* ZrN [No. 225], Al substituting for Zr at the cation-centred (111) coherent twin boundary: PBEsol on r2SCAN geometries (remark: not checked against measurements) segregation energy at the site closest to the fault plane (negative = bound) 1.313 eV, ΔE_seg (most favorable site near the fault, negative = segregation favored) -0.110 eV
* Si/Ti-terminated Ti5Si3(0001) with one outermost Si atom replaced by Ru: r2SCAN+rVV10 on rescaled rev-vdW-DF2 geometries (remark: the same calculation in rev-vdW-DF2 missed its lab check on pure metals; the slab may have a lower magnetic state; reference state: run without spin, though it may be magnetic) energy of the impurity at this site relative to the same kind of site 5.1 Å deep (negative means more stable here) -0.43 eV
* GaP [No. 216], He in an interstitial site at the coherent twin boundary with (111) twin plane, rotation-type twin, total supercell charge 0: HSE06 on r2SCAN geometries (VASP) (remark: not checked against measurements) defect–fault interaction energy at the energetically preferred fault site, negative if attractive -0.214 eV
* Au [Fm-3m], La on Au's site at the coherent twin boundary on (111): RPBE on rescaled r2SCAN geometries (VASP) (remark: not checked against measurements) segregation energy at the site closest to the fault plane (negative = bound) -0.066 eV
* SiC [P63mc], interstitial Na at the single Shockley stacking fault (4,2) on (0001), 6H polytype, Zhdanov numbers counted towards the Si face, charge +1: PBEsol on r2SCAN geometries (remark: not checked against measurements) fault segregation energy, minimum-energy site near the middle of the polar fault, negative for attraction, relative to the guest's lower-energy side 0.043 eV
* Nb [No. 229], F in an interstitial site at the coherent twin boundary with (112) twin plane, laterally displaced from the ideal structure: PBEsol on r2SCAN geometries (remark: not checked against measurements; may be too low, as whole planes slid; may not be converged with the cell's size) defect–fault interaction energy at the energetically preferred fault site, negative if attractive 0.147 eV
* Os [No. 194], Be_Os at the (0001) I2 stacking fault: PBEsol on r2SCAN geometries (remark: not checked against measurements; the reference site may not be converged) segregation energy at the site closest to the fault plane (negative = bound) -0.275 eV
* Ag [No. 225], Sn solute atom at an Ag lattice site, coherent TB on (111),: r2SCAN (VASP) (remark: not checked against measurements) segregation energy at the site closest to the fault plane (negative = bound) -0.025 eV